Simulation summary

compound & symmetry & case & method & result \\
\hline
In$_{2}$PSb & P-4m2, tetragonal & neutral In antisite on the Sb site, 32-site supercell & GGA-PBEsol & theoretical ε(lowest unoccupied) − ε(highest occupied) 0.000 eV \\
K$_{2}$H$_{4}$PN & Pm, monoclinic & Ca replacing K (14-fold site), 1-in-8 replacement & GGA-PBE & ΔE$_{sub}$ -0.2 eV \\